First-principles data

At the r²SCAN level, IrCu7Zn3 (Cm) shows a mean Bader effective charge QB of Ir of -0.80 e, a mean Bader effective charge QB of Cu of -0.01 e and a mean Bader effective charge QB of Zn of 0.28 e. According to r²SCAN+rVV10, NaLaSn2Se4 (P2/m) has a mean Bader effective charge QB of Na of 0.85 e, a mean Bader effective charge QB of La of 1.79 e, a mean Bader effective charge QB of Sn of 0.97 e and a mean Bader effective charge QB of Se of -1.15 e.